Calculated properties

Calculations on Cu2O6RhSe in C2/c with r²SCAN yield a shortest Se–O distance of 1.71 angstrom, a shortest Cu–O distance of 1.89 angstrom and a shortest Rh–O distance of 1.98 angstrom.